Computed values

## reaction Co(acac)2(g) + 2 SiH3N(CH3)2(g) → CoSi2(s) + 6/5 CH2CCCCH2(g) + 2 CH3NCH2(g) + 4 CO(g) + 43/5 H2(g), acac: acetylacetonate
RPBE//rev-vdW-DF2 results
remark: this method missed its lab check, putting depositions too far uphill
E_elec(products) − E_elec(reactants): 10.24 eV
reaction free energy at 200 °C with each gas at 1 bar: -0.05 eV
reaction free energy at 300 °C with each gas at 1 bar: -1.81 eV
reaction free energy at 400 °C with each gas at 1 bar: -3.58 eV

## reaction Ru(hfac)2(CO)2(g) + 6 NH3(g) → Ru(s) + 6 HCN(g) + 6 CO(g) + H2(g) + 12 HF(g), hfac: hexafluoroacetylacetonate
RPBE//rev-vdW-DF2 results
remark: this method missed its lab check, putting depositions too far uphill
E_elec(products) − E_elec(reactants): 8.79 eV
reaction free energy at 200 °C with each gas at 1 bar: -6.30 eV
reaction free energy at 300 °C with each gas at 1 bar: -9.10 eV
reaction free energy at 400 °C with each gas at 1 bar: -11.90 eV

## reaction MoBr4(g) + 3/2 Si2H6(g) → MoSi2(s) + SiBr4(g) + 9/2 H2(g)
RPBE//rev-vdW-DF2 results
remark: this method missed its lab check, putting depositions too far uphill
E_elec(products) − E_elec(reactants): -3.17 eV
reaction free energy at 200 °C with each gas at 1 bar: -4.42 eV
reaction free energy at 300 °C with each gas at 1 bar: -4.65 eV
reaction free energy at 400 °C with each gas at 1 bar: -4.88 eV

## reaction 1/2 [RhCl(CO)2]2(g) + 1/2 H2O(g) → Rh(s) + 1/2 CO2(g) + 3/2 CO(g) + HCl(g)
RPBE//rev-vdW-DF2 results
remark: this method missed its lab check, putting depositions too far uphill
E_elec(products) − E_elec(reactants): 1.35 eV
reaction free energy at 200 °C with each gas at 1 bar: -0.07 eV
reaction free energy at 300 °C with each gas at 1 bar: -0.33 eV
reaction free energy at 400 °C with each gas at 1 bar: -0.59 eV

## reaction Co(CO)3(NO)(g) → Co(s) + 3 CO(g) + NO(g)
r2SCAN+rVV10//rev-vdW-DF2 results
remark: this method missed its lab check, putting depositions too far uphill
E_elec(products) − E_elec(reactants): 3.62 eV
reaction free energy at 200 °C with each gas at 1 bar: 1.41 eV
reaction free energy at 300 °C with each gas at 1 bar: 1.00 eV
reaction free energy at 400 °C with each gas at 1 bar: 0.59 eV

## reaction Ir(CH2CHCHCH2)Cp(g) → Ir(s) + 9/2 C2H2(g) + H2(g)
RPBE//rev-vdW-DF2 results
remark: this method missed its lab check, putting depositions too far uphill
E_elec(products) − E_elec(reactants): 8.19 eV
reaction free energy at 200 °C with each gas at 1 bar: 4.14 eV
reaction free energy at 300 °C with each gas at 1 bar: 3.41 eV
reaction free energy at 400 °C with each gas at 1 bar: 2.68 eV

## reaction Ni(tmeda)Cl2(g) + HCHO(g) → Ni(s) + tmeda(g) + CO(g) + 2 HCl(g), tmeda: tetramethylethylenediamine
optB88-vdW//rev-vdW-DF2 results
remark: this method missed its lab check, putting depositions too far uphill
E_elec(products) − E_elec(reactants): 1.20 eV
reaction free energy at 200 °C with each gas at 1 bar: -0.56 eV
reaction free energy at 300 °C with each gas at 1 bar: -0.87 eV
reaction free energy at 400 °C with each gas at 1 bar: -1.18 eV

## the reaction W(CH3)6(g) + 6 HCOOH(g) → W(s) + 12 CO(g) + 15 H2(g)
optB88-vdW//rev-vdW-DF2 results
remark: this method missed its lab check, putting depositions too far uphill
E_elec(products) − E_elec(reactants): 13.14 eV
reaction free energy at 200 °C with each gas at 1 bar: -2.80 eV
reaction free energy at 300 °C with each gas at 1 bar: -5.42 eV
reaction free energy at 400 °C with each gas at 1 bar: -8.06 eV

## the reaction Ni(iPr-amd)2(g) + 1/2 [AlCl3]2(g) + 1/2 H2(g) → NiAl(s) + 2 CH3CH(CH3)NC(CH3)NC(CH3)CH3(g) + 3 HCl(g), iPr-amd: N,N'-diisopropylacetamidinate
rev-vdW-DF2 results
remark: this method missed its lab check, putting depositions too far uphill
E_elec(products) − E_elec(reactants): 3.11 eV
reaction free energy at 200 °C with each gas at 1 bar: 0.36 eV
reaction free energy at 300 °C with each gas at 1 bar: -0.14 eV
reaction free energy at 400 °C with each gas at 1 bar: -0.64 eV

## the reaction Cu(acac)2(g) + 2 AlH3(N(CH3)3)(g) → Cu(s) + 2 AlH2(acac)(g) + 2 N(CH3)3(g) + H2(g), acac: acetylacetonate
rev-vdW-DF2 results
remark: this method missed its lab check, putting depositions too far uphill
E_elec(products) − E_elec(reactants): -3.36 eV
reaction free energy at 200 °C with each gas at 1 bar: -4.78 eV
reaction free energy at 300 °C with each gas at 1 bar: -5.05 eV
reaction free energy at 400 °C with each gas at 1 bar: -5.32 eV

## reaction Ni(tmeda)Cl2(g) + 8/3 SiH3N(CH3)2(g) → NiSi2(s) + tmeda(g) + 2/3 SiHCl3(g) + 8/3 HN(CH3)2(g) + 7/3 H2(g), tmeda: tetramethylethylenediamine
RPBE//rev-vdW-DF2 results
remark: this method missed its lab check, putting depositions too far uphill
E_elec(products) − E_elec(reactants): -1.90 eV
reaction free energy at 200 °C with each gas at 1 bar: -3.72 eV
reaction free energy at 300 °C with each gas at 1 bar: -4.09 eV
reaction free energy at 400 °C with each gas at 1 bar: -4.46 eV

## reaction 6 AlH3(N(CH3)3)(g) + PtF6(g) → Pt(s) + 6 AlF(g) + 6 N(CH3)3(g) + 9 H2(g)
optB88-vdW//rev-vdW-DF2 results
remark: this method missed its lab check, putting depositions too far uphill
E_elec(products) − E_elec(reactants): -7.83 eV
reaction free energy at 200 °C with each gas at 1 bar: -17.33 eV
reaction free energy at 300 °C with each gas at 1 bar: -19.17 eV
reaction free energy at 400 °C with each gas at 1 bar: -21.02 eV

## reaction Ti(CH3)Cl3(g) + 7/2 SiH3CH3(g) → TiSi2(s) + 3/2 SiCl2(g) + 3 H2(g) + 9/2 CH4(g)
optB88-vdW//rev-vdW-DF2 results
remark: this method missed its lab check, putting depositions too far uphill
E_elec(products) − E_elec(reactants): 0.26 eV
reaction free energy at 200 °C with each gas at 1 bar: -1.91 eV
reaction free energy at 300 °C with each gas at 1 bar: -2.37 eV
reaction free energy at 400 °C with each gas at 1 bar: -2.83 eV

## reaction Ru(acac)3(g) + 3 Al(C2H5)3(g) → RuAl(s) + 2 Al(C2H5)2(acac)(g) + 3/4 CHCCCH(g) + 5 C2H4(g) + 2 CO(g) + 21/4 H2(g), acac: acetylacetonate
rev-vdW-DF2 results
remark: this method missed its lab check, putting depositions too far uphill
E_elec(products) − E_elec(reactants): 4.85 eV
reaction free energy at 200 °C with each gas at 1 bar: -3.67 eV
reaction free energy at 300 °C with each gas at 1 bar: -5.14 eV
reaction free energy at 400 °C with each gas at 1 bar: -6.61 eV

## growth of solid Ti₅Si₃ from vapor-phase reactants (5 TiF₄ + 13 SiH₃N(CH₃)₂ → Ti₅Si₃ + 13 CH₃NCH₂↑ + 10 SiF₂↑ + 26 H₂↑)
optB88-vdW//rev-vdW-DF2 results
remark: this method missed its lab check, putting depositions too far uphill
E_elec(products) − E_elec(reactants): 30.82 eV
reaction free energy at 200 °C with each gas at 1 bar: 8.16 eV
reaction free energy at 300 °C with each gas at 1 bar: 4.16 eV
reaction free energy at 400 °C with each gas at 1 bar: 0.12 eV

## reaction ZrF₄(g) + 4 SiH₄(g) → ZrSi₂(s) + 2 SiF₂(g) + 8 H₂(g)
rev-vdW-DF2 results
remark: this method missed its lab check, putting depositions too far uphill
E_elec(products) − E_elec(reactants): 1.76 eV
reaction free energy at 200 °C with each gas at 1 bar: -1.22 eV
reaction free energy at 300 °C with each gas at 1 bar: -1.78 eV
reaction free energy at 400 °C with each gas at 1 bar: -2.36 eV